Ni₃Fe in P4/mmm by HSE12s => net spin moment 1.5 μB/atom [experiment: Fe0.25Ni0.75 (Pm-3m): saturation moment per atom 1.22 μB (single crystal, 300 K, atomically ordered, volume magnetization)]
TiPt₅, slab model of the (100) surface, roughly 10 Å in thickness, outermost Pt sites occupied by Co by GGA-PBEsol (remark: doubtful) => net spin moment 0.5 μB/atom
Ti3Co2 in P4/mmm, (110) surface, 6.2 Å film by GGA-PBEsol (remark: doubtful: two programs disagree under PBEsol) => net spin moment 0.0 μB/atom
GdCuO2 in R-3m, (11-20) surface, 5.4 Å film by HISS => net spin moment 1.8 μB/atom